When HfFePd$_6$ (P4/mmm) ((001) in-plane biaxial strain of -2.4%, no out-of-plane cell relaxation) is calculated with rMS-RPBEl, the magnetization M is 0.6 μB/atom. We ran r2SCAN meta-GGA on MgZn2O3 (P3m1) (+2.4% uniaxial strain along [11-20], other dimensions held) and found that its ⟨d$_{NN}$⟩ is 1.986 angstrom, its smallest first-neighbour distance of magnesium is 1.975 angstrom and its distance from Mg to its farthest first-shell neighbor is 1.997 angstrom. We ran r2SCAN meta-GGA on CoCu3Al6 (P3m1) and found that its density of electronic states g(E) within roughly 0.2 eV on either side of the Fermi level is 0.173 states/eV per atom. We ran HSEsol on Ti4CoNi8Al3 (P4/mmm) (at 8 GPa) (remark: doubtful) and found that its cell volume per atom is 12 A^3/atom. We ran HSE06 hybrid DFT on TiSi2O6 (C2) (+3.6% uniaxial strain along [010]) and found that its computed band gap E$_g$ is 6.0 eV. We ran GGA-PBEsol on V$_4$CoNi$_3$Si$_4$ (Pmm2) and found that its density of electronic states g(E) within roughly 0.4 eV on either side of the Fermi level is 0.665 states/eV per atom. We ran HSE06 hybrid DFT on MnS (I-4m2) (remark: doubtful) and found that its reciprocal of the direction-averaged inverse hole effective mass is 0.927 m_0. We ran r2SCANh on Ga$_4$Al$_2$PSb$_5$ (R3) (biaxial ε$_∥$ = -1.5%, (10-10) plane) and found that its computed band gap E$_g$ is 0.7 eV. We ran r2SCAN meta-GGA on Sr3C (Cmme) and found that its density of electronic states g(E) within roughly 0.2 eV on either side of the Fermi level is 1.022 states/eV per atom. When Y$_4$CdAuZn$_2$ (Pmm2) (biaxial ε$_∥$ = +1.5%, (100) plane) is calculated with GGA-PBEsol, the density of electronic states g(E) within roughly 0.2 eV on either side of the Fermi level is 0.899 states/eV per atom, the E$_{strained}$ − E$_{unstrained}$ is 2.699 meV atom⁻¹ and the average in-plane normal stress (+ tensile, − compressive) is 1.312 GPa. We ran GGA-PBEsol on SrCaMg2Cu4 (P4/mmm) (-2% uniaxial strain along [100]) and found that its cell volume per atom is 19 A^3/atom. We ran r2SCAN+rVV10 on LaTiNO2 (I212121) and found that its conduction-band effective mass is 1.09 m_0. We ran HSE06 hybrid DFT on Ca$_2$AuO$_2$Cl (R-3m) (biaxial ε$_∥$ = -1%, (0001) plane) and found that its cell length a is 3.726 angstrom, its c-axis length is 28.14 angstrom, its density is 5.074 g/cm^3, its ⟨d$_{NN}$⟩ is 2.249 angstrom, its smallest first-neighbour distance of calcium is 2.234 angstrom and its distance from Ca to its farthest first-shell neighbor is 2.234 angstrom. We ran GGA-PBEsol on barium digermanide (BaGe$_2$) (P6/mmm) and found that its ΔH$_f$ is -0.5 eV/atom. We ran r2SCAN+rVV10 on MoSn$_2$S$_4$Se$_2$ (C2/m) (biaxial ε$_∥$ = -2%, (001) plane) and found that its cell volume per atom is 22 A^3/atom. We ran rVV10 on NbMoWReSe$_8$ (Pmm2) ((010) in-plane biaxial strain of +1.5%, no out-of-plane cell relaxation) and found that its density of electronic states g(E) within roughly 0.4 eV on either side of the Fermi level is 0.469 states/eV per atom, its E$_{strained}$ − E$_{unstrained}$ is 5.156 meV atom⁻¹ and its average in-plane normal stress (+ tensile, − compressive) is 2.566 GPa. We ran rev-vdW-DF2 on vanadium trifluoride oxide (VOF$_3$) (Aem2) (remark: doubtful) and found that its cell length a is 5.591 angstrom and its c-axis length is 5.553 angstrom. We ran vdW-DF3-opt1 on Ba2Pt (R-3m) and found that its ΔH$_f$ is -0.6 eV/atom. When WNi$_4$Al$_3$ (I4/mmm) (uniaxial strain ∥ [001]: -1%) is calculated with EAM (force field), the E$_{strained}$ − E$_{unstrained}$ is 0.218 meV atom⁻¹ and the uniaxial stress σ (positive in tension) is -0.503 GPa. We ran HSE06 hybrid DFT on IrCoGa$_2$ (P4/mmm) and found that its computed band gap E$_g$ is 0.0 eV. When Cu2SnO4 (C2/m) is calculated with GGA-PBEsol, the magnetization M is 0.3 μB/atom. When NbTi$_2$Si$_2$C$_5$ (P3m1) is calculated with AM05, the density of electronic states g(E) within roughly 0.2 eV on either side of the Fermi level is 0.374 states/eV per atom. When Ba$_2$PdAg$_3$Ga$_4$ (P-4m2) is calculated with r2SCAN meta-GGA, the density is 7.109 g/cm^3, the ⟨d$_{NN}$⟩ is 2.820 angstrom, the cell length a is 4.597 angstrom, the c-axis length is 10.87 angstrom and the Ag-site bond distance averaged over the first neighbor shell is 2.688 angstrom. We ran HSE06@PBE on Mo$_4$SSe$_3$Te$_4$ (Cm) ([010]–[100] shear strain: +1.2%) and found that its computed band gap E$_g$ is 1.0 eV. When Hf$_4$SnS$_6$Se$_4$ (P3m1) (external pressure of 0.5 GPa) is calculated with HSE06+D3, the cell volume per atom is 24 A^3/atom. We ran r2SCAN meta-GGA on sodium dichromate(VI) (Na$_2$Cr$_2$O$_7$) (C2/m) and found that its density is 2.702 g/cm^3, its ⟨d$_{NN}$⟩ is 1.771 angstrom, its cell length a is 7.357 angstrom, its b lattice parameter is 9.174 angstrom, its c-axis length is 4.883 angstrom and its β (conventional cell) is 102.3 °. Measurements on Na2Cr2O7 (P-1) find a density of 2.52 g/cm³ (286 K). We ran PBE0 on BaSn$_2$Te$_3$ (P-3m1) and found that its computed band gap E$_g$ is 1.4 eV. When HgMg$_3$STe$_3$ (R3m) is calculated with MACE-MPA-0 (machine-learned potential), the cell volume per atom is 32 A^3/atom. We ran AM05 on TiNiCo$_2$ (P4/mmm) and found that its density of electronic states g(E) within roughly 0.2 eV on either side of the Fermi level is 0.940 states/eV per atom, its mean Fermi speed is 2.341 10⁵ m/s, its spin polarisation near the Fermi level is -54.72 % and its largest single-site spin moment (m$_{max}$) is 0.905 Bohr magnetons. When rock salt scandium monoselenide (Fm-3m) ((111) in-plane biaxial strain of -4.5%, no out-of-plane cell relaxation) is calculated with r2SCAN meta-GGA, the density of electronic states g(E) within roughly 0.2 eV on either side of the Fermi level is 0.523 states/eV per atom, the mean Fermi speed is 7.196 10⁵ m/s, the E$_{strained}$ − E$_{unstrained}$ is 56.25 meV atom⁻¹ and the average in-plane normal stress (+ tensile, − compressive) is -10.65 GPa. We ran DD-r2SCANH on orthorhombic mercury monoxide (uniaxial strain ∥ [010]: -1.6%) and found that its E$_{onset}$ (α = 10 μm⁻¹) is 3.628 eV, its reflectivity at 589 nm is 17.37 %, its optical constant n at 589 nm is 2.429, its extinction coefficient at 589 nm is 0.000, its optical constant n at 193 nm is 2.226 and its extinction coefficient at 193 nm is 1.309. Experiment gives unstrained HgO (montroydite, orthorhombic, Pnma) a refractive index of 2.5 (at 589 nm, single value). We ran MACE-MPA-0 (machine-learned potential) on VWZr$_2$C$_4$ (R-3m) (remark: without LO-TO splitting) and found that its ω$_{max}$(Γ) is 654 cm^-1.